First-principles data

Formula & System & Theory & Remark & Infrared intensity (per cell, summed over both in-plane directions) [km/mol] \\
\hline
hydroxylated α-cristobalite SiO$_2$(101) (single silanols, 4.9 OH/nm²) & band of the O-H stretch of hydrogen-bonded OH bonded to Si (one mode per cell) at the reacting site after the step O-HfBr3* + H2S → O-HfBr2(SH)* + HBr (earlier: HfBr4 binds at O-H and loses Br as HBr), computational cell 1.6 nm² in area & DFT (PBEsol) & not checked against measurements; the product may have lower forms; rough, from few k-points & 1500 \\